DFT results

optB88-vdW//rev-vdW-DF2 run on an adlayer of atomic N on Al/Cu-terminated η2-CuAl(001) (axes b < c < a), 1.23 nm² cell (remark: not checked against measurements; the surface itself rearranges; may be far too high, as forms that rebuild the surface were set aside) finished: ΔEf per adsorbate at 8.1 nm^-2 vs. N2(g), mean = -0.96 eV
rev-vdW-DF2 run on an adlayer of CH3O on Rh(100), 1.16 nm² cell finished: average formation energy per adsorbate at a coverage of 0.9 nm⁻², relative to gas-phase CH4, H2O and H2 = 0.66 eV, average formation energy per adsorbate at a coverage of 2.6 nm⁻², relative to gas-phase CH4, H2O and H2 = 0.68 eV, average formation energy per adsorbate at a coverage of 4.3 nm⁻², relative to gas-phase CH4, H2O and H2 = 0.69 eV, average formation energy per adsorbate at a coverage of 6.0 nm⁻², relative to gas-phase CH4, H2O and H2 = 0.70 eV, average formation energy per adsorbate at a coverage of 6.9 nm⁻², relative to gas-phase CH4, H2O and H2 = 0.70 eV, average formation energy per adsorbate at a coverage of 7.7 nm⁻², relative to gas-phase CH4, H2O and H2 = 0.80 eV